DFT results

FePd (P6₃/mmc) by MEAM (force field) => bulk modulus B 173 GPa
SnGeSSe (R3m) by PET-OMAD-S (machine-learned potential) => bulk modulus B 46 GPa
Pb₃S₂Se (P3̄m1) by PBEsol => bulk modulus B 58 GPa
ZnCd₃TeSe₂S (Cm) by PET-OMAD-S (machine-learned potential) => bulk modulus B 52 GPa
Fe₂Ni₃ (Immm) by EAM (force field) => bulk modulus B 147 GPa
Ga₃Al₂BAsSb₅ (Cm) by PET-OMat-S (machine-learned potential) => bulk modulus B 52 GPa
Na₂Li₂InVO₆ (Cm) by PET-OMAD-S+D3(BJ) (machine-learned potential) => bulk modulus B 43 GPa
TaNb₂W₃C₅ (Cm) by PET-OMAD-S (machine-learned potential) => bulk modulus B 309 GPa
Ti2GeO6 (C2) by SevenNet-l3i5 (machine-learned potential) => bulk modulus B 15 GPa
HfZr₂TiSi₄ (Pm) by PBEsol => bulk modulus B 154 GPa
Ga₄Al₂N₄SbP (Cm) by MACE-MPA-0 (machine-learned potential) => bulk modulus B 62 GPa
SnGeSi₂O₈ (P1) by SevenNet-l3i5+D3(BJ) (machine-learned potential) => bulk modulus B 22 GPa
H4CdZnO4 (P2/m) by MACE-MPA-0+D3(BJ) (machine-learned potential) => bulk modulus B 58 GPa
In₂H₂Cl₃F (Fmmm) by PET-MAD-S 1.6 (machine-learned potential) => bulk modulus B 53 GPa
Si₄SnGe₃ (Pm3̄m) by GFN1-xTB (tight binding) => bulk modulus B 109 GPa
Cu₂AlInSn₂O₈ (C2/m) by SevenNet-0 (machine-learned potential) => bulk modulus B 128 GPa
La₁₀Sn₆ICl (P3̄1m) by MACE-MPA-0 (machine-learned potential) => bulk modulus B 45 GPa
Zn₅S₄Te (I4̄m2) by Stillinger-Weber (force field) => bulk modulus B 88 GPa
Cu (Fm-3m) by PBEsol => bulk modulus B 168 GPa [observed: bulk modulus 137.8 GPa]
HfZrS3Se (Pm) by PBE+D3(BJ) => bulk modulus B 38 GPa
Hf₃ZrP₄I₄ (P3m1) by PBE+D3(BJ) => bulk modulus B 33 GPa
rock-salt GeC by RPBE => bulk modulus B 175 GPa
CsZnBr₃ (P6₃/mmc) by PBEsol => bulk modulus B 15 GPa
VMnAlB₂ (Amm2) by SevenNet-0 (machine-learned potential) => bulk modulus B 213 GPa
Li₄PH (I4₁/a) by vdW-DF2 => bulk modulus B 29 GPa
FeCoNi₂ (P4mm) by PET-OMat-S (machine-learned potential) => bulk modulus B 176 GPa
Cd₂ZnSeTe₂ (Imm2) by Stillinger-Weber (force field) => bulk modulus B 51 GPa
Ni2GaSb (Pmn21) by PET-OMat-S (machine-learned potential) => bulk modulus B 98 GPa
Sr₂PbAl₃Ge₃H₃ (R3) by PBEsol => bulk modulus B 52 GPa
HfTi₂N₃ (I4/mmm) by PBEsol => bulk modulus B 286 GPa
PdPtTe₄ (C2/m) by SevenNet-l3i5 (machine-learned potential) => bulk modulus B 46 GPa
Mo (Im3̄m) by PBE => bulk modulus B 260 GPa [observed: bulk modulus 272 GPa]